DFT results

When the reaction BCl3(g) + H* → BCl2* + HCl(g) (exchange with a surface group; the two bonds swap partners) at a surface Si atom that is rebonded to a step on H-covered Si(001)-2×1 with rebonded SB steps (4.73 nm² cell) is calculated with ωB97M-V//r2SCAN+rVV10 with a CCSD(T) cluster correction (remark: not checked against measurements), the adsorption energy before reaction (negative if bound) is -0.36 eV, the reaction energy (from the separated reactants to the separated products) is 0.61 eV, the reaction energy (from the separated reactants to the adsorbed products, before desorption) is 0.35 eV and the desorption energy of the gaseous product is 0.26 eV.
We ran ωB97M-V//ωB97X-D3(BJ) on the gas-phase dissociative electron attachment e⁻ + SiMe2(NHtBu) → SiMe2⁻ + NHtBu (remark: not checked against measurements) and found that its thermochemical threshold energy at 0 K is 2.73 eV.
When the Pb_Si defect in low quartz (SiO2) (charge-state-specific ground-state geometry) is calculated with r²SCAN (remark: not checked against measurements), the lowest principal value of the elastic dipole (positive if it expands the crystal) (charge 0) is 0.1 eV, the middle principal value of the elastic dipole (positive if it expands the crystal) (charge 0) is 3.9 eV and the highest principal value of the elastic dipole (positive if it expands the crystal) (charge 0) is 7.5 eV.
We ran LAK on r2SCAN geometries on an O atom (neighbours Ga at 1.96 Å (which has 4 O), In at 2.12 Å (5 O), Zn at 2.16 Å (4 O), In at 2.23 Å (5 O); 2.07 Å from the defect) at an O vacancy holding one H (charge -1; as H on metal; the missing O was bonded to 1 In, 2 Ga and 1 Zn; nearest metals Ga at 1.8 Å, Ga at 2.1 Å, In at 2.3 Å, Zn at 2.4 Å and In at 3.7 Å) in non-crystalline InGaZnO4 (remark: such values missed their lab check; a learned potential made the glass; metals trap two of the electrons, and in HSE06 such forms are almost never as stable as charge +1) and found that its quadrupole coupling C_Q of ¹⁷O is -2.45 MHz and its field-gradient asymmetry η is 0.56.
We ran transition-state theory on rev-vdW-DF2//r2SCAN+rVV10 on the reaction Ru(EtCp)2 → Ru(EtCp)* + EtCp* (Ru(EtCp)2 = bis(ethylcyclopentadienyl)ruthenium) at a full inhibitor layer of butanethiol (bound by BuSH → C4H9S* + ½ H2; 5.9 per nm²) on bare Mo(110) slab (at a gas pressure of 10 Pa, in a 1.54 nm² simulation cell) (remark: not checked against measurements; from a constrained structure, not a true saddle; the final products' energy is unknown; the inhibitors move aside, over an unknown barrier; with estimated vibrations) and found that its log10 of the net rate per site in s⁻¹, ignoring competing reactions (150 °C) is -94.4, its log10 of the net rate per site in s⁻¹, ignoring competing reactions (250 °C) is -76.7 and its log10 of the net rate per site in s⁻¹, ignoring competing reactions (350 °C) is -64.6.
We ran DD-PBE0 on HSE06 geometries on As on Al's site in α-Al2O3 (space group R-3c) (charge +1, spin 1/2, about C3 symmetry, nucleus: Al with 6 O at 1.85 to 1.97 Å, 3.54 Å from the atom with the most spin, mean of 3 alike) (remark: this charge is never the stable one; the isotropic part lacks core polarization) and found that its isotropic ²⁷Al hyperfine coupling a is 2.72 MHz and its axial ²⁷Al hyperfine coupling b (A∥ = a + 2b) is 0.60 MHz.
We ran r2SCAN-D4//PBE0-D3(BJ) on the gas-phase reaction SnH3(OtBu) → SnH3(OH) + Me2C=CH2 (remark: not checked against measurements) and found that its activation enthalpy at 298 K (one step) is 219.1 kJ/mol.
We ran PBEsol ΔSCF on r2SCAN+rVV10 geometries on a Si atom (bonded to 3 H and N; one of 2 alike) of intact adsorbed trisilylamine on bare MgO(100) (coverage 0.71 per nm²) (remark: its lab check passed, but had no case like this; at best metastable, as a reacted form is lower) and found that its core-level Si 2p3/2 binding energy (from the vacuum level of the adsorbate-free surface, calibrated to one measured line) is 105.52 eV.
We ran binary-encounter-Bethe (BEB) theory on Hartree-Fock orbitals with an ωB97M-V threshold on gaseous SiOI (name: iodooxosilicon) (remark: not checked against measurements) and found that its peak total electron-impact ionization cross section is 8.93 Å² and its electron energy at the peak of the ionization cross section is 66 eV.
When a Si atom (bonded to 4 O at 1.60 to 1.63 Å; 1.5 Å from the defect's centre; 5.1 Å into the amorphous SiO2 from the interface at the Ga face (0001) of GaN) at an O vacancy (charge +2; 4.4 Å into the amorphous SiO2 from the interface at the Ga face (0001) of GaN) in a stack of SiO2/GaN (polar faces) is calculated with HSE (remark: one small model of the interface; includes a wider rearrangement of the stack; atoms move off their sites; the defect has rebonded away from its first site), the intrinsic-atomic-orbital (IAO) charge of Si (ground state) is 1.86 e.
When Pd on Si's site in 4H-SiC (space group P63mc) (on the hexagonal site of Si, net spin 3 μB at charge -1 and 2 μB at charge -2) is calculated with HISS, the mass-weighted displacement ΔQ between the charge states (-1/-2) is 0.67 amu^½ Å and the largest displacement of an atom between the charge states (-1/-2) is 0.08 Å.
We ran PBEsol ΔSCF on r2SCAN geometries on the (V_N + Ti_Si) complex in beta-Si3N4 (charge +1, on the N site with 3 Si at 1.73 Å, atom: N with 2 Si at 1.72 to 1.73 Å and 1 Ti at 1.87 Å, 1.9 Å from the defect) (remark: such values missed their lab check) and found that its core-level N 1s binding-energy shift (relative to the same site in the perfect crystal) is -0.02 eV and its core-level N 1s binding-energy shift (relative to the mean over N's sites in the perfect crystal) is 0.08 eV.
We ran RPBE on rescaled rev-vdW-DF2 geometries on outward N diffusion at Ru(0001) (weakest-bound N_ads of 6 per cell (10.5 atoms nm⁻²), starting 2.15–4.3 Å below the surface and ending in the first 2.15 Å below it, both at minimum-energy sites, coadsorbates staying on the surface) (remark: not checked against measurements) and found that its overall barrier (without zero-point energy) is 1.02 eV.
We ran ωB97M-V//ωB97X-D3(BJ) on the gas-phase dissociative ionization e⁻ + TeO2(OH) → TeO(OH)⁺ + O + 2 e⁻ (remark: not checked against measurements) and found that its thermochemical threshold energy at 0 K is 11.28 eV.
Experimentally, ZrPd2 (I4/mmm) has a = 3.4 Å (tI6). When ZrPd2 (space group I4/mmm, tetragonal) is calculated with RPBE (remark: the lattice has imaginary phonons at 295 K in one or more functionals), the lattice constant a is 3.489 Å and the lattice constant c is 8.824 Å.
When the gas-phase DEA reaction TaO2Cl + e⁻ → TaO2⁻ + Cl is calculated with ωB97M-V//ωB97X-D3(BJ) (remark: not checked against measurements), the thermochemical threshold energy at 0 K is 2.35 eV.
We ran binary-encounter-Bethe (BEB) theory on Hartree-Fock orbitals with an ωB97M-V threshold on gaseous In(allyl)Me2 (name: (allyl)dimethylindium) (remark: not checked against measurements) and found that its total electron-impact ionization cross section at 70 eV is 17.7 Å², its total electron-impact ionization cross section at 100 eV is 17.2 Å², its total electron-impact ionization cross section at 200 eV is 13.7 Å², its total electron-impact ionization cross section at 500 eV is 8.14 Å² and its total electron-impact ionization cross section at 1000 eV is 4.97 Å².
We ran ωB97M-V/SMD//B3LYP-D4 on the second intermediate in the aqueous cleavage of the Si-Si bond of Si(SiH3)2(OH)-SiH3 (a cluster model of silicon) by OH⁻ with N(CH3)4⁺ (3 further explicit waters, etchant at 1 mol/L, its parts already together, associative path; at this point: with the bond broken and a new group on the center) and found that its intrinsic atomic orbital charge on the central Si is 1.05 e and its intrinsic atomic orbital charge on the leaving Si is -0.26 e.
When the reaction O-[C3H9Si]* + Hf(NMe2)4 → O-Hf(NMe2)3* + [C3H9Si]NMe2 (Hf(NMe2)4 = tetrakis(dimethylamido)hafnium) at a full inhibitor layer of (diethylamino)trimethylsilane (bound by SiMe3(NEt2) + H* → SiC3H9* + C4H11N; 2.5 per nm²) on amorphous HfO2 surface with an OH density of 6.7 nm⁻² (at a gas pressure of 10 Pa, in a 1.19 nm² simulation cell) is calculated with transition-state theory on ωB97M-V//r2SCAN+rVV10 (remark: not checked against measurements; an unconfirmed saddle; one patch of a glass that a learned potential made; other bonds change too; with estimated vibrations), the log10 of the rate constant of the reaction from the adsorbed state in s⁻¹ (250 °C) is -9.3.
When the gas-phase ion-pair dissociation e⁻ + SiCl(NCO) → Si(NCO)⁺ + Cl⁻ + e⁻ is calculated with CCSD(T)//ωB97X-D3(BJ) (remark: not checked against measurements), the thermochemical threshold energy at 0 K is 7.79 eV.
We ran B2GP-PLYP-D3(BJ)//ωB97X-D3(BJ) on the gas-phase dissociative ionization e⁻ + GeCl2(NCMe) → GeCl(NCMe)⁺ + Cl + 2 e⁻ (NCMe: acetonitrile) (remark: not checked against measurements) and found that its thermochemical threshold energy at 0 K is 10.00 eV.
We ran RPBE ΔSCF on r2SCAN+rVV10 geometries on a surface Al atom (bonded to 6 Ru and 3 Al, and to C and Ru of the adsorbate; level with the adsorbate-free surface's top heavy atom) beside intact adsorbed tricarbonyl(1,3-cyclohexadiene)ruthenium on bare RuAl(110) (coverage 1.00 per nm²) (remark: its lab check passed, but had no case like this; its calibration, in a metal, may not carry over) and found that its core-level Al 2p3/2 binding energy (from the Fermi level, calibrated to one measured line) is 72.13 eV.
When the reaction [C3H8N]* + HfCl4 → Cl* + [C3H8N]HfCl3* at a full inhibitor layer of trimethylamine (bound by NMe3 → C3H8N* + ½ H2; 3.4 per nm²) on bare W(110) (1.48 nm² cell, gas at 10 Pa) is calculated with transition-state theory on r2SCAN+rVV10 (remark: not checked against measurements; includes a rearrangement of the surface; the top may be a constrained point on the way into the layer; with estimated vibrations), the log10 of the prefactor of the reaction from the adsorbed state in s⁻¹ (250 °C) is 11.8 and the log10 of the rate constant of the reaction from the adsorbed state in s⁻¹ (250 °C) is 4.4.
We ran ωB97M-V//PBE0-D3(BJ) on gaseous Co(iPrCp)2 (remark: a ground state's spin is unsure) and found that its ground-state spin multiplicity is 2.
When electron ionization of gaseous As(SiH3)2 with neutral loss of As(SiH3) to leave SiH3⁺ and 2 free electrons is calculated with CCSD(T)//ωB97X-D3(BJ) (remark: not checked against measurements), the thermochemical threshold energy at 0 K is 10.68 eV.
We ran r2SCAN-D4/SMD//B3LYP-D4 with 12 explicit outer waters on the aqueous equilibrium [Cu(CN)(H2O)3] + CN⁻ ⇌ [Cu(CN)2(H2O)2]⁻ + H2O (ligand, in any protonation state: cyanide) (remark: the same calculation in ωB97M-V/SMD missed its lab check; the method's mean absolute error on like measurements is 1.9 log units) and found that its log10 of the binding constant at 25 °C is 12.2.
We ran TASK on an O vacancy near where SiO2 meets the (11-20) face of 4H-SiC (interface 1, depth 2.0 Å into a-SiO2, 2 silicon neighbors) (remark: one site in one model; a metastable level in HSE06; the same calculation in HSE06 missed its lab check) and found that its transition level above valence band of 4H-SiC (+2/+1) is 0.13 eV.
When the model's only Zr atom bonded to eight O in the amorphous Hf0.5Zr0.5O2 in a stack of Hf0.5Zr0.5O2/SiO2 (IL)/Si(001) is calculated with PBEsol on HSE06 geometries (remark: atoms' shifts narrowly missed their lab check; one small model of the interface), the initial-state Zr 3d binding-energy shift (relative to the mean line inside the amorphous Hf0.5Zr0.5O2) is 0.31 eV.
We ran r2SCAN+rVV10 on the reaction HCl(g) → HCl(surface, split or whole) on initially bare ZrO2(-111) (monoclinic phase) + 3.0 HCl/nm² adsorbed (1.33 nm^2 surface supercell) (remark: not checked against measurements) and found that its mean reaction energy (from zero up to this coverage) is -1.96 eV and its mean reaction energy (from 1.5 per nm² up to this coverage) is -1.77 eV.
We ran CCSD(T)//ωB97X-D3(BJ) on the gas-phase DEA reaction GaF2(NH2) + e⁻ → GaF(NH2)⁻ + F (remark: not checked against measurements) and found that its thermochemical threshold energy at 0 K is 3.40 eV.
When the reaction HF(g) → HF(surface, split or whole) on initially bare AlN(10-10), after adsorbing 1.1 HF per nm² (0.93 nm² cell) is calculated with rev-vdW-DF2//r2SCAN+rVV10 (remark: not checked against measurements), the mean reaction energy (from zero up to this coverage) is -3.42 eV.
We ran r²SCAN on EuGe2-type CaSi2 (r2SCAN lattice parameters and atomic positions) and found that its ballistic conductance per area (across the (0001) plane) is 0.144 ×10¹⁵ S/m², its ballistic conductance per area (across the (10-10) plane) is 0.210 ×10¹⁵ S/m², its ballistic conductance per area (across the (11-20) plane) is 0.209 ×10¹⁵ S/m² and its ballistic conductance per area (across the (10-11) plane) is 0.196 ×10¹⁵ S/m².